Computed values

Mg2GeZnO4 (Pmm2) by rVV10 => density 4.483 g/cm³, mean distance to the nearest neighbour 2.067 Å, lattice constant a 4.237 Å, lattice constant b 6.645 Å, lattice constant c 3.297 Å, mean distance from the Ge site to its 4 nearest neighbours 2.161 Å
Ca2Ge (Fm-3m), +1.5% biaxial strain in the (001) plane by r²SCAN => density 2.673 g/cm³, mean distance to the nearest neighbour 3.136 Å, shortest distance from Ge to its first shell of neighbours 3.136 Å, longest distance from Ge to its first shell of neighbours 3.136 Å, strain normal to the (001) plane -0.442 %